Simulation summary

Q: What does PBE+SOC give for tetragonal TlGaBi<sub>2</sub> in P4/mmm?
A: The density of states within about 0.2 eV of the Fermi energy is 0.516 states/eV per atom.

Task: estimate the PBEsol result for tetragonal NiRu in P4/mmm.
Answer: density of states within about 0.2 eV of the Fermi energy 1.373 states/eV per atom and mean Fermi speed 3.689 10⁵ m/s

Q: What does optB86b-vdW give for Ge2SiC in P-4m2 (-1% biaxial strain in the (100) plane)?
A: The density of states within about 0.2 eV of the Fermi energy is 0.062 states/eV per atom, the energy relative to the unstrained structure is 2.477 meV/atom and the mean biaxial stress (tension positive) is -2.369 GPa.

Q: What does LDA give for TiIn in Pm-3m?
A: The density of states within about 0.2 eV of the Fermi energy is 1.681 states/eV per atom, the mean Fermi speed is 2.255 10⁵ m/s and the maximum site-projected spin moment is 0.001 Bohr magnetons.

Task: estimate the PBEsol result for Ni2Cu3Al5 in P4/mmm.
Answer: density of states within about 0.2 eV of the Fermi energy 0.226 states/eV per atom

Q: What does r2SCAN+rVV10 give for orthorhombic ordered Ta<sub>0.5</sub>Nb<sub>0.5</sub>P in Pmm2?
A: The density of states within about 0.2 eV of the Fermi energy is 0.165 states/eV per atom.

Q: What does rev-vdW-DF2 give for trigonal B<sub>2</sub>NAs in P-3m1 (lattice parameters set to B<sub>2</sub>NP values)?
A: The density of states within about 0.2 eV of the Fermi energy is 0.260 states/eV per atom and the mean Fermi speed is 10.42 10⁵ m/s.

Task: estimate the PBEsol result for rhombohedral Fe<sub>2</sub>S<sub>3</sub> in R-3c (+1.5% axial strain in the [0001] direction) (remark: doubtful).
Answer: density of states within about 0.2 eV of the Fermi energy 0.427 states/eV per atom